First-principles data

compound; symmetry; case; theory; result
L12 PtCu3; -; -; optB88-vdW; electronic density of states near the Fermi level (within about 0.4 eV) 0.481 states/eV per atom
CsUAgSe3; Cmcm; -; DFT (LDA); "electronic density of states near the Fermi level (within about 0.4 eV) 1.120 states/eV per atom; spin polarization P close to the Fermi level 98.70 %; largest local magnetic moment (spin contribution) 1.913 μB"
K2NiBr5; P4/mmm; substitutional selenium on the bromine site (Se_Br) (5-fold site), site fraction 1/20; DFT-PBEsol; "electronic density of states near the Fermi level (within about 0.4 eV) 0.305 states/eV per atom; spin polarization P close to the Fermi level -8.98 %; largest local magnetic moment (spin contribution) 0.409 μB"
ZrCoZn4; Pmma; neutral zinc vacancy (V_Zn) (next to 2 Co), supercell of 24 atoms; MS-PBEl; electronic density of states near the Fermi level (within about 0.4 eV) 0.559 states/eV per atom